Simulation summary

1. Bi2Te3, two-dimensional (2D) nanosheet, two monolayers stacked with a 180° twist, tellurium above deeper-lying tellurium: r2SCAN+rVV10 E_vac − E_CBM 4.36 eV
2. hexagonal MoWSe2Te2 [P-6m2], 1/1 superlattice: MACE-MPA-0+D3(BJ) (machine-learned potential) Voigt–Reuss–Hill shear modulus 33.04 GPa, VRH Young's modulus 83.92 GPa, C11 140.8 GPa, C12 32.71 GPa, C13 30.67 GPa, C33 89.58 GPa
3. NbOS, sheet, two layers, turned 180°, O over a hollow: GGA-PBE (remark: doubtful) work function φ 6.02 eV
4. Y2Te2Se, two-dimensional (2D) nanosheet, parallel bilayer, Te-on-Te stacking: HSE06 ionization potential 6.23 eV